DFT results

We ran r²SCAN+rVV10 on one Ne atom on free-standing monolayer 1H-WS2 with a vacancy of one W and three of its S neighbours (cut from the upper face) (at the penetration transition state) (remark: the defect has reconstructed, with an atom moved to another site; within the noise) and found that its wavenumber of the imaginary mode along the path with the sheet atoms held in place is 19 cm⁻¹.